BaGeTeO6 (P-6c2, #188) | r²SCAN | lattice thermal conductivity along the a axis at 300 K from the Boltzmann transport equation with r2SCAN 11.78 W/m-K | b-axis κ_l at T = 300 K obtained by solving the BTE with the r²SCAN functional 11.78 W/m-K | r2SCAN BTE lattice thermal conductivity along c at 300 K 5.85 W/m-K | phonon MFP at 50% of cumulative κ_L at 300 K from the Boltzmann transport equation with r2SCAN 37.2 nm | average lattice thermal conductivity κ_L at 300 K without isotope scattering (Boltzmann transport equation, r2SCAN) 9.99 W/m-K | four-phonon scattering rate of heat-carrying phonons normalized to their total rate at 300 K (Boltzmann equation, r2SCAN functional) 3.6 %